Within ωB97X-D3(BJ), the post-reactive complex in the gas-phase reaction of IrF₆ with CH₃SH to give Ir(CH₃S)F₅ and HF (total spin 3/2) is found to have a r_Ir–F (bond cleaved in the reaction) of 3.49 angstrom, an Ir-F Mayer bond order (bond broken by the reaction) of 0.04, a r_H–S (bond cleaved in the reaction) of 2.87 angstrom, a H-S Mayer bond order (bond broken by the reaction) of 0.00, a r(Ir–S) for the bond made in the reaction of 2.32 angstrom and a Mayer bond order (MBO) of the Ir–S bond created during the reaction of 0.84.
polar o-ZrO₂ co-doped with cation-site Sc (6.25%) and anion-site Cl (3.12%) (zero pressure, one Zr₃₀Sc₂O₆₂Cl₂ SQS) was studied in r2SCAN+rVV10, where its effective coordination number (ECN) of Sc equals 5.9, its mean bond distance of Sc to its bonded neighbours equals 2.139 angstrom, its effective coordination number (ECN) of Zr equals 6.6, its mean bond distance of Zr to its bonded neighbours equals 2.151 angstrom, its effective coordination number (ECN) of O equals 3.4 and its mean bond distance of O to its bonded neighbours equals 2.147 angstrom.
Within r2SCAN+rVV10//rev-vdW-DF2, O* on Si-terminated NbSi₂(101̄2) pre-covered with 11.7 O nm⁻² (1.53 nm² surface supercell) (remark: the same calculation in rev-vdW-DF2 missed its lab check on clean surfaces; the surface itself rearranges; the layer has a lower arrangement that the search missed; may include a further rebuilding of the surface) is found to have a ΔE_form (ref. H₂O(g) and H₂(g)) of -1.66 eV and a weakening of adsorption relative to the clean surface (positive if weaker) of -0.19 eV.
Within HSE06-D3(BJ)//r2SCAN+rVV10, the reaction O-AlEt2* + H2O → O-AlEt(OH)* + C2H6 (co-reactant's ligand exchange; following O-H* + AlEt3 → O-AlEt2* + C2H6; the grafted Al is bonded to two O of the surface) on monoclinic ZrO₂(1̄11) hydroxylated to 4.5 bridging OH/nm² (1.33 nm² surface cell) (remark: r2SCAN+rVV10 missed its lab check on barriers; a higher saddle may lie on the way; a lower path may exist; other bonds change too; the barrier may be largely the molecule's release from another site) is found to have a ΔE‡_rev (adsorbed products → TS) of 2.69 eV.